Simulation summary

tetragonal ordered WGe₀.₈Si₁.₂ (I4mm), Mo dopant on a W site (next to 4 Ge and 6 Si), 10% Mo doping / r2SCAN / N(E) within ~0.4 eV of EF: 0.150 states/eV per atom
CaMg5Pt6 (Cmmm), Pb substituting for Mg (site 2 of 3), 1 in 15 / optPBE-vdW / N(E) within ~0.4 eV of EF: 0.254 states/eV per atom
trigonal Sr₃Mg₂Au₄Ga₂ (P3̄m1), neutral vacant Au site (4-fold site), 33-atom host supercell / r2SCAN / N(E) within ~0.4 eV of EF: 0.515 states/eV per atom
orthorhombic La₃Ru (Pnma), Cu dopant on a Ru site, 1 out of 8 / HSE12 / N(E) within ~0.4 eV of EF: 0.791 states/eV per atom